Q: What does r2SCAN, from the optical spectrum give for hexagonal NiCuSi (space group P6$_{3}$/mmc)?
A: The intraband plasma frequency is 6.75 eV.

Q: What does r2SCAN meta-GGA give for tetragonal PtInTaO$_{6}$ (space group P4$_{2}$nm)?
A: The r2SCAN-calculated ε$_{inf}$ is 6.04.

Q: What does r2SCAN meta-GGA give for a (112) slab of orthorhombic TlAu$_{3}$S$_{2}$ (space group Ima2)?
A: The γ$_{surf}$ is 0.43 J/m2.

Task: estimate the DD-RSH-CAM with spin-orbit coupling result for rhombohedral HfGe$_{4}$S$_{6}$ (space group R3c).
Answer: calculated band gap E$_{g}$ 1.64 eV

Task: estimate the r2SCAN meta-GGA result for hexagonal BaAg$_{2}$ (space group P6/mmm).
Answer: theoretical density 6.57 g/cm3, formation energy with respect to competing phases -34 meV/atom, atomization energy per atom 2.88 eV atom⁻¹ and DOS at E$_{F}$ 0.34 per eV per atom

Q: What does r2SCAN+rVV10 give for orthorhombic CuCr$_{2}$P$_{2}$N$_{5}$ (space group Cmc2$_{1}$)?
A: The magnetic moment is 0.00 μB per atom.

Task: estimate the DFT (PBEsol) result for tetragonal Zr$_{2}$N (space group I4$_{1}$/amd).
Answer: theoretical density 6.80 g/cm3, formation energy with respect to competing phases -30 meV/atom and DOS at E$_{F}$ 0.41 per eV per atom

Task: estimate the r2SCAN+rVV10, from the Fermi surface result for tetragonal Cu$_{4}$S$_{5}$ (space group I$\bar{4}$2m).
Answer: mean intraband plasma frequency 2.15 eV

Q: What does r2SCAN+rVV10 give for a (110) slab of monoclinic Ag$_{2}$Sn$_{2}$Te$_{3}$ (space group P2$_{1}$/c)?
A: The γ$_{surf}$ is 0.36 J/m2.

Q: What does r2SCAN meta-GGA give for orthorhombic HoScPd (space group Pnma) (remark: 4f moments left out)?
A: The magnetic moment is 0.00 μB per atom.

Q: What does r2SCAN+rVV10 give for hexagonal GaGeSe (space group P6$_{3}$mc)?
A: The magnetic moment is 0.00 μB per atom.

Task: estimate the Boltzmann equation in the hybrid HSE06 result for tetragonal GdCuO$_{2}$ (space group I4$_{1}$/amd) (remark: without scattering by spins).
Answer: lattice thermal conductivity anisotropy ratio κ$_{max}$/κ$_{min}$ at room temperature (BTE, HSE06) 1.75, phonon thermal conductivity κ$_{ph}$ at room temperature in the direction of poorest heat conduction, calculated with HSE06 4.50 W/(m K) and average κ$_{L}$ at room temperature (HSE06, BTE) 6.78 W/(m K)

Task: estimate the HSE06 hybrid DFT result for Li2TiO3 (space group C2/c).
Answer: calculated band gap E$_{g}$ 4.14 eV

Task: estimate the Boltzmann equation in the hybrid HSE06 result for hexagonal RaNiO$_{3}$ (space group P6$_{3}$/mmc) (temperature: 300).
Answer: average κ$_{L}$ at room temperature (HSE06, BTE) 16.99 W/(m K), lattice thermal conductivity along the least conductive direction at room temperature (BTE, HSE06) 1.83 W/(m K), lattice thermal conductivity anisotropy ratio κ$_{max}$/κ$_{min}$ at room temperature (BTE, HSE06) 25.86, HSE06-BTE average phonon linewidth normalized by frequency at room temperature 2.39 % and off-diagonal fraction κ$_{OD}$/κ$_{L}$ at room temperature from phonon Boltzmann transport at the HSE06 level 1.77 %

Task: estimate the G0W0 from r2SCAN result for tetragonal Zr$_{2}$O$_{3}$ (space group P$\bar{4}$m2) (start: r²SCAN).
Answer: excited-electron lifetime at 2 eV from one-shot GW 5.8 fs, inelastic mean free path (IMFP) of 2 eV electrons from G₀W₀ 1.3 nm, G0W0 hole lifetime at 2 eV 1.4 fs, G0W0 hole inelastic mean free path at 2 eV 0.8 nm and inelastic mean free path (IMFP) of 5 eV electrons from G₀W₀ 0.3 nm

Task: estimate the HSE06 hybrid DFT result for bismutocolumbite (BiNbO$_{4}$).
Answer: formation energy -2.14 eV atom⁻¹

Q: What does r2SCAN, with independent particles give for cubic LuYPt$_{6}$ (space group Fm$\bar{3}$m)?
A: The extinction coefficient κ of the film at a wavelength of 193 nm is 2.10 and the n$_{film}$(193 nm) is 1.32.

Task: estimate the r2SCAN meta-GGA result for orthorhombic YTe (space group Cmcm).
Answer: bulk modulus K 58 GPa
As measured, YTe (phase not stated) has a bulk modulus of 67 GPa.

Task: estimate the DFT (PBEsol) result for orthorhombic HfZrAlSi (space group Amm2).
Answer: formation energy -0.71 eV atom⁻¹

Task: estimate the rev-vdW-DF2 result for CsAuBr3 (space group Pm-3m).
Answer: cell volume per atom 31.4 Å^3/atom

Task: estimate the r2SCAN, for the best-conducting or the mean polarisation result for tetragonal ordered Sr$_{0.5}$Ca$_{0.5}$NiH$_{3}$ (space group P4/mmm).
Answer: lowest plasmon excitation energy (polarization-averaged or polarized along the best-conducting direction) 1.88 eV

Q: What does r2SCANh give for tetragonal TaWSi$_{4}$ (space group P4/mmm)?
A: The formation energy is -0.38 eV atom⁻¹.

Task: estimate the r2SCAN+rVV10 result for orthorhombic AgInSe$_{2}$ (space group Pmc2$_{1}$).
Answer: theoretical density 5.74 g/cm3, formation energy with respect to competing phases 7 meV/atom and atomization energy per atom 3.30 eV atom⁻¹
Experimentally, AgInSe2 (I-42d) has a cohesive energy of 3.122 eV per atom (mass spectrometry). Experimentally, AgInSe2 (chalcopyrite, I-42d) has a density of 5.81 g/cm³ (X-ray).

Q: What does r2SCAN meta-GGA give for tetragonal YAgGa$_{6}$ (space group P4/mmm)?
A: The magnetic moment is 0.00 μB per atom.